Calculated properties

RPBE//rev-vdW-DF2 gives HCN* on Rh(111) (remark: the same calculation in rev-vdW-DF2 missed its lab check on binding energies) a ΔG_ads (harmonic approximation, 200 °C, 10 Pa) of 0.43 eV, a ΔG_ads (harmonic approximation, 300 °C, 10 Pa) of 0.69 eV and a ΔG_ads (harmonic approximation, 400 °C, 10 Pa) of 0.94 eV.

r²SCAN+rVV10//rev-vdW-DF2 predicts that SiH3N(C(CH3)(NCH3))(CH3) adsorbed on Ni/Si-terminated NiSi(010) (axes b < a < c) (remark: the same calculation in rev-vdW-DF2 missed its lab check on binding energies) has a ΔG_ads (harmonic approximation, 200 °C, 10 Pa) of -0.90 eV, a ΔG_ads (harmonic approximation, 300 °C, 10 Pa) of -0.57 eV and a ΔG_ads (harmonic approximation, 400 °C, 10 Pa) of -0.24 eV.

optB88-vdW//rev-vdW-DF2 predicts that CHCCCH* on Ru(10-15) (remark: the same calculation in rev-vdW-DF2 missed its lab check on binding energies) has a ΔG_ads (harmonic approximation, 200 °C, 10 Pa) of -3.32 eV, a ΔG_ads (harmonic approximation, 300 °C, 10 Pa) of -3.04 eV and a ΔG_ads (harmonic approximation, 400 °C, 10 Pa) of -2.76 eV.

rev-vdW-DF2 gives Si2Cl6 on Si-terminated hexagonal MoSi2(10-11) (remark: this method missed its lab check on binding energies) a ΔG_ads (harmonic approximation, 200 °C, 10 Pa) of 0.75 eV, a ΔG_ads (harmonic approximation, 300 °C, 10 Pa) of 1.01 eV and a ΔG_ads (harmonic approximation, 400 °C, 10 Pa) of 1.26 eV.

optB88-vdW//rev-vdW-DF2 gives SiH2F2 on δ-Ni2Si(100), Ni-terminated, in the b < a < c axis setting (remark: the same calculation in rev-vdW-DF2 missed its lab check on binding energies) a ΔG_ads (harmonic approximation, 200 °C, 10 Pa) of -0.41 eV, a ΔG_ads (harmonic approximation, 300 °C, 10 Pa) of -0.16 eV and a ΔG_ads (harmonic approximation, 400 °C, 10 Pa) of 0.09 eV.

r²SCAN+rVV10//rev-vdW-DF2 predicts that MoOBr3 adsorbed on Mo(110) (remark: the same calculation in rev-vdW-DF2 missed its lab check on binding energies) has a ΔG_ads (harmonic approximation, 200 °C, 10 Pa) of -4.89 eV, a ΔG_ads (harmonic approximation, 300 °C, 10 Pa) of -4.59 eV and a ΔG_ads (harmonic approximation, 400 °C, 10 Pa) of -4.28 eV.

RPBE//rev-vdW-DF2 gives Al(CH3)I2 adsorbed on Al-terminated θ-CuAl2(001) (remark: the same calculation in rev-vdW-DF2 missed its lab check on binding energies) a ΔG_ads (harmonic approximation, 200 °C, 10 Pa) of 0.25 eV, a ΔG_ads (harmonic approximation, 300 °C, 10 Pa) of 0.52 eV and a ΔG_ads (harmonic approximation, 400 °C, 10 Pa) of 0.79 eV.

r²SCAN+rVV10//rev-vdW-DF2 predicts that HN(CH3)2/NiAl(110) with mixed Al/Ni termination (remark: the same calculation in rev-vdW-DF2 missed its lab check on binding energies) has a ΔG_ads (harmonic approximation, 200 °C, 10 Pa) of 0.08 eV, a ΔG_ads (harmonic approximation, 300 °C, 10 Pa) of 0.33 eV and a ΔG_ads (harmonic approximation, 400 °C, 10 Pa) of 0.58 eV.

rev-vdW-DF2 gives CH3NH2 adsorbed on C54-TiSi2(111) with Si termination (remark: this method missed its lab check on binding energies) a ΔG_ads (harmonic approximation, 200 °C, 10 Pa) of 0.43 eV, a ΔG_ads (harmonic approximation, 300 °C, 10 Pa) of 0.68 eV and a ΔG_ads (harmonic approximation, 400 °C, 10 Pa) of 0.93 eV.

r²SCAN+rVV10//rev-vdW-DF2 predicts that AlH2Cl/Al3Ta(110) (Al-terminated) (remark: the same calculation in rev-vdW-DF2 missed its lab check on binding energies) has a ΔG_ads (harmonic approximation, 200 °C, 10 Pa) of -1.08 eV, a ΔG_ads (harmonic approximation, 300 °C, 10 Pa) of -0.82 eV and a ΔG_ads (harmonic approximation, 400 °C, 10 Pa) of -0.56 eV.

optB88-vdW//rev-vdW-DF2 gives N2* on Ir(111) (remark: the same calculation in rev-vdW-DF2 missed its lab check on binding energies) a ΔG_ads (harmonic approximation, 200 °C, 10 Pa) of 0.53 eV, a ΔG_ads (harmonic approximation, 300 °C, 10 Pa) of 0.75 eV and a ΔG_ads (harmonic approximation, 400 °C, 10 Pa) of 0.98 eV.

rev-vdW-DF2 predicts that surface-bound Al(2,4-pentanedionate)(CH3)2 on Al3Sc (111), Al/Sc-terminated (acac: acetylacetonate) (remark: this method missed its lab check on binding energies) has a ΔG_ads (harmonic approximation, 200 °C, 10 Pa) of 0.03 eV, a ΔG_ads (harmonic approximation, 300 °C, 10 Pa) of 0.35 eV and a ΔG_ads (harmonic approximation, 400 °C, 10 Pa) of 0.68 eV.